Computed values

crystal, case, theory, remark, result
α-quartz SiO2(0001) with 9.7 geminal silanols per nm², "etch step (*O)SiF3 + COF2(g) → *OCOF + SiF4(g) (COF2 breaking the last Si-O back bond; once the site has reacted with 1 HF), 1.44 nm² cell", r2SCAN+rVV10, -, "highest occupied eigenvalue of the reacted slab, referenced to the vacuum level, with no gas-phase products present -8.17 eV; E_LUMO of the reacted slab (E_vac = 0, any gas product removed) -1.94 eV; post-reaction outward dipole of the simulation cell minus that of the pre-reaction surface (any gas-phase product excluded) -0.02 e Å"
"Si(100)-(2×1), with one Cl on each dimer atom", "full inhibitor layer of aniline (bound by aniline + Cl* → C6H6N* + HCl), 1.18 nm² cell, 3.4 molecules per nm²", r2SCAN+rVV10, this layer may not form, slab HOMO energy vs. vacuum -5.19 eV; conduction band minimum of the slab relative to vacuum -3.89 eV